crystal; symmetry; method; result
Mg6GaBi; Amm2; r²SCAN; states at Fermi level with spin-orbit coupling 0.31 per eV per atom
Ta₁₀Ge₆C; P3̄1m, no. 162; r²SCAN; states at Fermi level with spin-orbit coupling 0.47 per eV per atom
AlZnCu₄Hf₂; P3̄m1, no. 164; r²SCAN; "states at Fermi level with spin-orbit coupling 0.35 per eV per atom; cohesive energy with spin-orbit coupling 4.37 eV/atom"
ZnIrSr₂; Amm2, no. 38; r²SCAN; states at Fermi level with spin-orbit coupling 0.48 per eV per atom
Ir₂Ca₂Si₂C; C2/m, no. 12; r²SCAN; "states at Fermi level with spin-orbit coupling 0.50 per eV per atom; cohesive energy with spin-orbit coupling 5.54 eV/atom"
Ga₂Ir₂MgCa; P3̄m1, no. 164; r²SCAN; states at Fermi level with spin-orbit coupling 0.33 per eV per atom
AuCs₄Se; I4₁/amd, no. 141; r²SCAN; states at Fermi level with spin-orbit coupling 0.47 per eV per atom
Zn₃CrHf₄; P4/mmm, no. 123; r²SCAN; "states at Fermi level with spin-orbit coupling 0.49 per eV per atom; cohesive energy with spin-orbit coupling 4.15 eV/atom"
Pd₄SrBa₂Sb₃; P4̄m2, no. 115; r2SCAN+rVV10; states at Fermi level with spin-orbit coupling 0.43 per eV per atom
RuPuSr₂O₆; P2₁/c, no. 14; r²SCAN; states at Fermi level with spin-orbit coupling 0.15 per eV per atom
Zn₂IrSr; Cmcm, no. 63; r²SCAN; states at Fermi level with spin-orbit coupling 0.58 per eV per atom
Hf6NiSn2; P-62m; r²SCAN; states at Fermi level with spin-orbit coupling 0.65 per eV per atom
U₆CN₅; C2/m, no. 12; r²SCAN; states at Fermi level with spin-orbit coupling 0.85 per eV per atom
Au₃Cs₂H₆; C2/m, no. 12; r²SCAN; states at Fermi level with spin-orbit coupling 0.04 per eV per atom
Zn₃Au₄La₂Ge; P4̄m2, no. 115; r²SCAN; states at Fermi level with spin-orbit coupling 0.53 per eV per atom
ZnAu₃Sr₄; Pmm2, no. 25; r²SCAN; states at Fermi level with spin-orbit coupling 0.59 per eV per atom
AgIn12Sn6; R-3; r²SCAN; states at Fermi level with spin-orbit coupling 0.43 per eV per atom
Sb; Imm2; r2SCAN+rVV10; states at Fermi level with spin-orbit coupling 0.19 per eV per atom
Mn₅Ta₄Zr; P4/mmm, no. 123; r²SCAN; "states at Fermi level with spin-orbit coupling 0.36 per eV per atom; cohesive energy with spin-orbit coupling 5.26 eV/atom"
SnAlS₂; R3̄m, no. 166; r²SCAN; states at Fermi level with spin-orbit coupling 0.16 per eV per atom
LaOs2Al2B; P4/mmm; r²SCAN; "states at Fermi level with spin-orbit coupling 0.32 per eV per atom; cohesive energy with spin-orbit coupling 6.04 eV/atom"
Pu₃As₂O₂; C2/m, no. 12; r²SCAN; states at Fermi level with spin-orbit coupling 0.93 per eV per atom
AgSr₂Sb; Amm2, no. 38; r2SCAN+rVV10; states at Fermi level with spin-orbit coupling 0.13 per eV per atom
Pt₇Ba₃B₂; R3̄m, no. 166; r²SCAN; states at Fermi level with spin-orbit coupling 0.22 per eV per atom